Computed values

Task: estimate the r2SCAN meta-GGA result for Mo at the Σ5 (310)[001] symmetric tilt grain boundary in fcc Ir (substituting for Ir 0.6 Å from the boundary plane, one solute atom per 0.94 nm²) (remark: this method missed its lab check).
Answer: segregation energy relative to a substitutional site in bulk Ir (negative = favorable segregation) 0.48 eV